First-principles data

- bare ruthenium(0001), reaction SiMe3Cl → SiMe3* + Cl* (SiMe3Cl = chlorotrimethylsilane), 1.01 nm² cell: rev-vdW-DF2//r2SCAN+rVV10 (remark: not checked against measurements) E(adsorbed products) − E(separated reactants), with the surface annealed -1.89 eV
- cyclo[CCHCH(O)CHCHCH]* + O* → cyclo[CCCH(O)CHCHCH]* + OH* on Rh(211): RPBE//rev-vdW-DF2 (remark: not checked against measurements) reaction energy with each species adsorbed separately -0.38 eV
- a-SiO2 with a surface OH coverage of 4.1 per nm², reaction [C6H4N3]* + HfCp(NMe2)3 → NMe2* + [C6H4N3]Hf(C5H5)(NMe2)2 (HfCp(NMe2)3 = (cyclopentadienyl)tris(dimethylamido)hafnium) at a full inhibitor layer of benzotriazole (bound by benzotriazole + OH* → C6H4N3* + H2O; 2.1 per nm²), less one molecule per cell,, 1.45 nm² cell: r2SCAN+rVV10 (remark: not checked against measurements; one patch of a glass that a learned potential made; the reference layer relaxed to a lower form; the slab has a lower form) final-state energy with products adsorbed, relative to reactants at infinite separation -1.40 eV, energy of the separated products relative to the separated reactants -0.42 eV
- cleavage of hydrogen from surface-bound SiHCl2, with SiCl2 and H both staying adsorbed, on tetragonal WSi2(112) terminated by silicon: r2SCAN+rVV10//rev-vdW-DF2 (remark: not checked against measurements) reaction energy with each species adsorbed separately -0.42 eV
- the reaction SiH4* → SiH3* + H* on Si-terminated C54-TiSi2(111) precovered with 8.8 Si per nm², 1.36 nm² cell: optB88-vdW//rev-vdW-DF2 (remark: not checked against measurements) reaction energy with each species adsorbed separately -0.48 eV
- dissociation of adsorbed CH3C(CH)OH into adsorbed CH2C(CH)OH and H on Cu(111): optB88-vdW//rev-vdW-DF2 (remark: not checked against measurements) reaction energy with each species adsorbed separately 0.73 eV
- reaction Al(C2H5)(dmap)* → Al(C2H5)* + dmap* on Al-terminated θ-CuAl2(001), dmap: 1-dimethylamino-2-propoxide: r2SCAN+rVV10//rev-vdW-DF2 (remark: this method puts whole depositions too far uphill) reaction energy with each species adsorbed separately -0.01 eV
- the reaction AlH(CH2CHCH2)* → Al(CH2CHCH2)* + H* on Al/Ni-terminated NiAl(110): optB88-vdW//rev-vdW-DF2 (remark: this method puts whole depositions too far uphill) reaction energy with each species adsorbed separately -0.08 eV
- reaction WH2Cp2* + O* → WH2(cyclo[CCHCHCHCH])(Cp)* + OH* on W(110): optB88-vdW//rev-vdW-DF2 (remark: this method puts whole depositions too far uphill) reaction energy with each species adsorbed separately 0.46 eV
- the reaction cyclo[CCH(O)CH2CH2CHCHCH2CH2]* + O* → cyclo[CCH(O)CH2CH2CCHCH2CH2]* + OH* on Ir(111): RPBE//rev-vdW-DF2 (remark: not checked against measurements) reaction energy with each species adsorbed separately -0.31 eV
- a-Al2O3 with a surface OH coverage of 7.2 per nm², reaction Ru(cymene)(chd) → Ru(cymene)* + chd (Ru(cymene)(chd) = (1,3-cyclohexadiene)(p-cymene)ruthenium), 1.11 nm² cell: rev-vdW-DF2//r2SCAN+rVV10 (remark: not checked against measurements; one patch of a glass that a learned potential made; other bonds change too; the slab has a lower form) energy of the separated products relative to the separated reactants 2.63 eV
- CNH* → CN* + H* on N/Ti-terminated TiN(100): RPBE//rev-vdW-DF2 (remark: not checked against measurements) reaction energy with each species adsorbed separately -0.42 eV
- *NH3 → *NH2 + *H on Mo(321) predosed with carbon to 9.0 atoms nm⁻², 1.11 nm² cell: r2SCAN+rVV10//rev-vdW-DF2 (remark: not checked against measurements; the surface itself rearranges; the layer rearranges into a higher form than its reference, and a lower one may exist; the search may have missed a lower arrangement of the layer; may include a further rebuilding of the surface) reaction energy with each species adsorbed separately -0.71 eV
- reaction Co(iPr-amd)* → Co(CH3CH(CH2)NC(CH3)NCH(CH3)CH3)* + H* on Co/Si-terminated CoSi(100), iPr-amd: N,N'-diisopropylacetamidinate: rev-vdW-DF2 (remark: this method puts whole depositions too far uphill) reaction energy with each species adsorbed separately 0.05 eV
- the reaction Mo(C6H6)* → Mo* + C6H6* on Si-terminated hexagonal MoSi2(10-11): rev-vdW-DF2 (remark: this method puts whole depositions too far uphill) reaction energy with each species adsorbed separately 1.94 eV
- reaction Ta(CO)* → Ta* + CO* on N-terminated ε-TaN(10-11): rev-vdW-DF2 (remark: this method puts whole depositions too far uphill) reaction energy with each species adsorbed separately 1.10 eV
- hydrogenated amorphous silicon carbide (SiC:H) with 42% H (modelled as Si40C44H60), reaction Si-CH3 + HF → Si-F + CH4 of one molecule with one Si-CH3 bond, at one 1.88 Å bond picked for a low transition state, with the attacked Si bonded to 2 C and 2 Si, and the leaving C to 3 H and 1 Si at angles of 108°, 109° and 114° to the bond: PBE0-D3(BJ) on r2SCAN+rVV10 geometries (remark: the same calculation in r2SCAN+rVV10 missed its lab check on reaction energies; the glass is a bond-switching model) final-state energy relative to the free reactant molecule and pristine glass (by-product in the gas phase, negative if exoergic) -1.46 eV
- otherwise adsorbate-free Si(001)-(2×1), reaction PH* → P* + H* (decomposition of an adsorbed fragment; the group's H moves to a surface Si atom that is bonded to its site) bridging neighbouring atoms of two dimers in one row (Si and Si), 2.36 nm² cell: rev-vdW-DF2//r2SCAN+rVV10 (remark: not checked against measurements; a state with two lone dangling bonds may have a lower, spin-polarized form; other bonds change too; the path was followed in a higher electronic state; the surface rearranged as it relaxed) reaction energy ΔE -0.78 eV
- a-HfO2 with a surface OH coverage of 6.7 per nm², reaction O-H* + Hf(MeCp)2Me(OMe) → O-Hf(MeCp)2(OMe)* + CH4 (Hf(MeCp)2Me(OMe) = methoxo(methyl)bis(methylcyclopentadienyl)hafnium) at a full inhibitor layer of butylphosphonic acid (bound by BuPO3H2 + OH* → PC4H10O3* + H2O; 3.3 per nm²), 1.19 nm² cell: ωB97M-V//r2SCAN+rVV10 (remark: not checked against measurements; a spectator ligand has slipped on or left its metal; one patch of a glass that a learned potential made) final-state energy with products adsorbed, relative to reactants at infinite separation -0.02 eV
- AlH(CH3)* → Al(CH3)* + H* on Al/Rh-terminated RhAl(110): r2SCAN+rVV10//rev-vdW-DF2 (remark: this method puts whole depositions too far uphill; a bond is so stretched that an adsorbate may be little more than its pieces) reaction energy with each species adsorbed separately -0.06 eV
- surface reaction C2H5_ads → CH3_ads + CH2_ads at the Al/Sc-terminated (111) surface of Al3Sc: optB88-vdW//rev-vdW-DF2 (remark: not checked against measurements) reaction energy with each species adsorbed separately -0.30 eV
- the reaction AlCpI* → Al(Cp)* + I* on Al-terminated Al3Ti(110): r2SCAN+rVV10//rev-vdW-DF2 (remark: this method puts whole depositions too far uphill) reaction energy with each species adsorbed separately 0.01 eV
- Ge-terminated Si(001)-(2×1), clean apart from the reaction site, with Ge as the top atomic layer, reaction H* + H* → H2(g) (recombinative desorption) at neighbouring atoms of two dimers in one row (Ge-H and Ge-H), 2.36 nm² cell: HSE06-D3(BJ)//r2SCAN+rVV10 (remark: not checked against measurements; a state with two lone dangling bonds may have a lower, spin-polarized form) energy of reaction to the separated products 0.91 eV, energy change of reaction up to the adsorbed products 0.80 eV, E_des of the gaseous product 0.11 eV
- reaction NH3* + O* → NH2* + OH* on Si-terminated NiSi2(111): optB88-vdW//rev-vdW-DF2 (remark: not checked against measurements) reaction energy with each species adsorbed separately -1.05 eV